{"compound": "H4Hg2P2BrCl", "space_group": "Pmm2", "method": "MACE-MPA-0+D3(BJ) (machine-learned potential)", "lowest optical phonon frequency at Γ (imaginary shown as negative) [cm^-1]": -42.75}
{"compound": "Mo6NiGa", "space_group": "Pm-3", "method": "GGA-PBEsol", "volume [Å³ per atom]": 14.5}
{"compound": "Co8TiMn3Ga4", "space_group": "Pm-3m", "method": "SevenNet-0 (machine-learned potential)", "formation energy [eV atom⁻¹]": -0.32}
{"compound": "silver tetracyanoborate", "space_group": "P-43m", "system": "+1.6% (001) biaxial strain", "method": "r2SCAN+rVV10", "median optical transition energy [eV]": 8.269}
{"compound": "CaGeSe2O8", "space_group": "R-3m", "system": "keeping the CaGeS2O8 lattice", "method": "HSE", "theoretical direct gap E_g,dir [eV]": 4.283}
{"compound": "Sr2Ca2Sb2Se", "space_group": "I4/mmm", "method": "GGA-PBEsol", "direction-averaged hole mass m_h (harmonic mean) [m_0]": 0.291}
{"compound": "ordered GaTe0.5Se0.5", "space_group": "P3m1", "method": "SevenNet-0+D3(BJ) (machine-learned potential)", "lowest optical phonon frequency at Γ (imaginary shown as negative) [cm^-1]": 10.36}
{"compound": "Hf2Zr3N4", "space_group": "P-3m1", "system": "+3% (0001) biaxial strain", "method": "SevenNet-l3i5 (machine-learned potential)", "energy relative to the unstrained structure [meV/atom]": 28.25, "average in-plane normal stress (+ tensile, − compressive) [GPa]": 10.88}
{"compound": "LaPdMnGe2", "space_group": "I-4m2", "system": "spins up-up-down", "method": "r²SCAN", "mean density of states in a window of roughly ±0.4 eV centred on E_F [states/eV per atom]": 0.365, "DOS spin polarization near E_F [%]": 1.24, "highest spin magnetic moment among all atomic sites [μ_B]": 3.901}
{"compound": "CBrN", "space_group": "P4/nmm", "system": "at 0.5 GPa", "method": "r2SCAN+D3(BJ)", "volume [Å³ per atom]": 21.3}
{"compound": "SrYF5", "space_group": "Immm", "method": "r²SCAN", "volume [Å³ per atom]": 19.7}
{"compound": "TiNb3Ga4", "space_group": "Pmm2", "system": "+3% (001) biaxial strain", "method": "r2SCAN+SOC", "mean density of states in a window of roughly ±0.2 eV centred on E_F [states/eV per atom]": 0.447}
{"compound": "CaSnO2", "space_group": "Pmmn", "method": "r2SCAN+rVV10", "volume [Å³ per atom]": 18.2}
{"compound": "Re4Fe2PtPd3", "space_group": "P4mm", "method": "GGA-PBEsol", "density [g/cm³]": 16.35, "mean NN distance [Å]": 2.594, "cell length a [Å]": 3.189, "unit-cell parameter c [Å]": 13.70, "mean first-shell distance at the Pd site [Å]": 2.797}
{"compound": "Cr2Cu2SbS6", "space_group": "C2/m", "system": "parallel (FM) spin order", "method": "HSE", "theoretical bandgap energy [eV]": 0.55}
{"compound": "Mg2Cd3Se3Te2", "space_group": "R3m", "method": "TM", "remark": "doubtful: it includes the strain energy of another functional's geometry", "formation energy [eV atom⁻¹]": -0.68}